{"formula": "Sn2Te3", "sg": "R-3m", "xc": "MACE-MPA-0 (machine-learned potential)", "remark": "doubtful: it includes the strain energy of another functional's geometry", "formation energy [eV/atom]": -0.22}
{"formula": "monoclinic F8 Sr1 Y2", "sg": "C2/m, monoclinic", "xc": "PET-MAD-S 1.6 (machine-learned potential)", "formation energy [eV/atom]": -4.44}
{"formula": "orthorhombic ordered PbSbO2Br0.5Cl0.5", "sg": "Amm2, orthorhombic", "xc": "rSCAN", "remark": "doubtful: it includes the strain energy of another functional's geometry", "formation energy [eV/atom]": -1.47}
{"formula": "orthorhombic ordered In0.5Al0.5Bi", "sg": "Pmmn, orthorhombic", "xc": "MACE-MPA-0 (machine-learned potential)", "formation energy [eV/atom]": 0.10}
{"formula": "BeZn2O3", "sg": "Imm2", "xc": "hybrid DFT (HSE06)", "formation energy [eV/atom]": -1.91}
{"formula": "tetragonal Al4 Ca1 Ir1 Si2", "sg": "P4/mmm, tetragonal", "xc": "hybrid DFT (HSE06)", "formation energy [eV/atom]": -0.61}
{"formula": "orthorhombic Pd1 V1", "sg": "Pmma, orthorhombic", "xc": "vdW-DF", "formation energy [eV/atom]": -0.14}
{"formula": "trigonal Cl6 In1 Mn1 V1", "sg": "P312, trigonal", "xc": "DFT (r2SCAN)", "formation energy [eV/atom]": -1.47}
{"formula": "Cs4SiCN4", "sg": "C2/m", "xc": "PET-MAD-S 1.6 (machine-learned potential)", "formation energy [eV/atom]": -0.40}
{"formula": "hexagonal Na3P", "xc": "DFT-PBEsol", "formation energy [eV/atom]": -0.33, "experiment": "formation enthalpy -32 kcal/mol (Na3As type)"}
{"formula": "Sn5S2SeTe2", "sg": "C2/m", "xc": "PET-OMat-S (machine-learned potential)", "formation energy [eV/atom]": -0.35}
{"formula": "rhombohedral La1 Si6 Y2", "sg": "R-3m, rhombohedral", "xc": "hybrid DFT (HSE06)", "remark": "doubtful: it includes the strain energy of another functional's geometry", "formation energy [eV/atom]": -0.57}
{"formula": "tetragonal Au2 Ba1 P4", "sg": "I4/mmm, tetragonal", "xc": "vdW-DF-cx", "formation energy [eV/atom]": -0.35}
{"formula": "monoclinic O5 Sr1 Te1 Zn1", "sg": "C2/c, monoclinic", "xc": "r2SCAN+D3(BJ)-ATM", "formation energy [eV/atom]": -1.94}
{"formula": "tetragonal Ni2 Y1 Zn4", "sg": "I4/mmm, tetragonal", "xc": "SCAN+rVV10", "formation energy [eV/atom]": -0.32}
{"formula": "orthorhombic Au2 Ga1 Ni1", "sg": "Pmmm, orthorhombic", "xc": "hybrid DFT (HSE06)", "formation energy [eV/atom]": 0.00}
{"formula": "Ga3Al4As7", "sg": "R3m", "xc": "DFT (r2SCAN)", "formation energy [eV/atom]": -0.56}
{"formula": "monoclinic F2 Se1 Te1 Y2", "sg": "C2/m, monoclinic", "xc": "DFT (r2SCAN)", "formation energy [eV/atom]": -3.01}
{"formula": "chalcopyrite Ga0.5Al0.5P", "xc": "rSCAN", "formation energy [eV/atom]": -0.64}
{"formula": "trigonal Bi2 Mg1 Ni2 Y1", "sg": "P-3m1, trigonal", "xc": "MS0", "formation energy [eV/atom]": -0.36}
{"formula": "monoclinic Hf1 Li2 Se5 Sr2", "sg": "C2/m, monoclinic", "xc": "MACE-MPA-0+D3(BJ) (machine-learned potential)", "formation energy [eV/atom]": -1.67}
{"formula": "MgTiF6", "sg": "Fm-3m", "xc": "RPA@r2SCAN", "formation energy [eV/atom]": -3.60}
{"formula": "tetragonal Ag1 Cu1 In4", "sg": "P4/mmm, tetragonal", "xc": "SevenNet-l3i5 (machine-learned potential)", "formation energy [eV/atom]": -0.02}
{"formula": "monoclinic Au1 S2 Y1", "sg": "P2/m, monoclinic", "xc": "SevenNet-l3i5 (machine-learned potential)", "formation energy [eV/atom]": -1.25}
{"formula": "tetragonal Ca1 Ga1 Ge1 Pt2", "sg": "I4mm, tetragonal", "xc": "DFT (LDA)", "formation energy [eV/atom]": -0.79}
{"formula": "monoclinic ordered In0.6Ga0.2Al0.2P", "sg": "Cm, monoclinic", "xc": "BLYP", "formation energy [eV/atom]": -0.43}
{"formula": "cubic Ge1 V7", "sg": "Pm-3, cubic", "xc": "BEEF-vdW", "formation energy [eV/atom]": -0.17}
{"formula": "AlPOTe3", "sg": "P1", "xc": "DFT-PBEsol", "formation energy [eV/atom]": -0.55}
{"formula": "trigonal ordered KSnP0.5Sb0.5", "sg": "P3m1, trigonal", "xc": "hybrid DFT (HSE06)", "formation energy [eV/atom]": -0.35}
{"formula": "tetragonal Ag2 In1 O4", "sg": "I41/a, tetragonal", "xc": "DFT (r2SCAN)", "formation energy [eV/atom]": -0.68}
{"formula": "tetragonal Cu1 Ir1 Ti4", "sg": "P4/mmm, tetragonal", "xc": "DFT (r2SCAN)", "formation energy [eV/atom]": -0.44}
{"formula": "rhombohedral F6 Mn1 Zn1", "sg": "R-3, rhombohedral", "xc": "hybrid DFT (HSE06)", "formation energy [eV/atom]": -2.47}